Calculated properties

formula  space group  system  theory  remark  result
SiCl$_{4}$* → SiCl$_{3}$* + Cl* step on Si-terminated Mo$_{3}$Si(110) at a CO precoverage of 3.0 nm⁻²  -  in-plane cell area 1.35 nm²  rev-vdW-DF2  this method missed its lab check on clean surfaces' barriers; DFT didn't follow the whole path  barrier height from the adsorbed reactant to the transition state 0.34 eV
adsorbed Ti atom on the Al-terminated Al$_{3}$Ti(110) surface precovered with 5.7 Al(CH$_{3}$)/nm²  -  in-plane cell area 1.4 nm²  rev-vdW-DF2  the layer rearranges into a lower form than its reference; the search may have missed a lower arrangement of the layer  net adsorbate charge (Bader partitioning of the electron density) 0.95 e; change in surface work function after adsorption -0.30 eV; upper end of the adsorbate's harmonic vibrational spectrum 238 cm^-1
gaseous PHMe2  -  name: dimethylphosphine  binary-encounter-Bethe (BEB) theory on G0W0 levels//ωB97X-D3(BJ)  not checked against measurements  rate coefficient for ionization by electron impact (Maxwell–Boltzmann distribution, k_BT_e = 2 eV) 3.5e-16 m³/s; rate coefficient for ionization by electron impact (Maxwell–Boltzmann distribution, k_BT_e = 3 eV) 2.6e-15 m³/s; rate coefficient for ionization by electron impact (Maxwell–Boltzmann distribution, k_BT_e = 5 eV) 1.6e-14 m³/s; rate coefficient for ionization by electron impact (Maxwell–Boltzmann distribution, k_BT_e = 10 eV) 8e-14 m³/s
amorphous InGaZnO$_{4}$ (a-InGaZnO$_{4}$)  -  O atom (bonded to 3 In and 1 Zn; 3.73 Å from the defect) at interstitial H (charge +1; as a hydroxyl; nearest metals Zn at 2.6 Å, In at 2.6 Å, Ga at 2.6 Å, In at 2.7 Å and Zn at 2.8 Å)  LAK on r2SCAN geometries  such values missed their lab check; a learned potential made the glass; includes a lasting rearrangement of the glass  oxygen-17 quadrupolar coupling C_Q 1.38 MHz
Ge (germanium)  -  Bi at a substitutional site paired with P at a substitutional site, at the measured lattice, charge +1, spin 1/2, about Cs symmetry, nucleus: P with 3 Ge at 2.37 to 2.38 Å and 1 Bi at 2.76 Å, part of the defect and with the most spin  PBEsol on HSE06 geometries  this charge is never the stable one; the isotropic part lacks core polarization; in a test radical the isotropic part was over 25% off the all-electron value  A$_{iso}$(³¹P) 344 MHz; dipolar ³¹P hyperfine coupling T (A∥ = A$_{iso}$ + 2T) 46.8 MHz
amorphous indium gallium oxide with an atomic In:Ga ratio of 2:1  -  H atom (neighbours In at 1.89 Å (which has 5 O), In at 1.97 Å (4 O), In at 2.28 Å (5 O); nearest O at 2.36 and 2.37 Å) at interstitial H (charge -1; as H on metal; nearest metals In at 1.9 Å, In at 2.0 Å, In at 2.3 Å, Ga at 3.2 Å and In at 3.3 Å)  HSE06 on r2SCAN geometries  such values missed their lab check, which had only other elements; a learned potential made the glass; usually not the lowest form at this charge  NQCC C_Q for ²H -0.042 MHz; EFG tensor asymmetry 0.66
ordered Mg$_{0.5}$Zn$_{0.5}$Se  No. 115  Mo substitutional on Mg, alloy with ordered site occupancies  DD-RSH-CAM  -  nearest-neighbor Mo-Se distance (charge state +2) 2.42 Å; off-center displacement of Mo (charge state +2) 0.01 Å; nearest-neighbor Mo-Se distance (charge state +1) 2.51 Å; off-center displacement of Mo (charge state +1) 0.05 Å; nearest-neighbor Mo-Se distance (charge state 0) 2.58 Å; off-center displacement of Mo (charge state 0) 0.02 Å
amorphous Sc2O3  -  one N2 molecule, at one cell's lowest site, centred 1.29 Å from the nearest atom of the undisturbed glass, closest contact N to Sc 2.36 Å  PBE0-D3(BJ) on r2SCAN+rVV10 geometries  not checked against measurements; a learned potential made the glass; bonds of the glass change; for the intact gas, which may also react with the glass  ΔE$_{sol}$ (free gas → dissolved state, negative if exothermic) 1.85 eV